Calculated properties

1. AgC2N3 [Pnma], +1% biaxial strain in the (001) plane: PBEsol lowest optical phonon frequency at Γ (imaginary shown as negative) -32.13 cm-1, mean electronic dielectric constant ε∞ 3.639, long-wavelength refractive index n∞ averaged over polarisation directions 1.908
2. Lu3N2 [R-3m, No. 166]: HSE06 density of states within about 0.2 eV of the Fermi energy 0.469 states/eV per atom